We ran MACE-MPA-0 (machine-learned potential) on Mg3SnSSe3 (Cm) and found that its volume is 22.1 Å³/atom.
When Mn2Fe3Ge (P63/mmc) is calculated with HSE06, the volume is 14.5 Å³/atom.
When PbHg2SSe2 (Cmc21) is calculated with r²SCAN, the volume is 31.2 Å³/atom.
We ran AM05 on Sc<sub>2</sub>SSe<sub>2</sub> (C2/m) and found that its volume is 22.5 Å³/atom.
We ran PBEsol on ScGaTa<sub>2</sub>O<sub>8</sub> (Cm) and found that its volume is 13.1 Å³/atom.
When Ir<sub>3</sub>Co<sub>2</sub> (Cmmm) is calculated with PET-OMat-S (machine-learned potential), the volume is 13.2 Å³/atom.
We ran PET-OMat-S (machine-learned potential) on Ti<sub>3</sub>Au<sub>2</sub>In (P4/mmm) (P = 16 GPa) and found that its volume is 16.0 Å³/atom.
When TbOF (Cmme) is calculated with N12, the volume is 11.8 Å³/atom.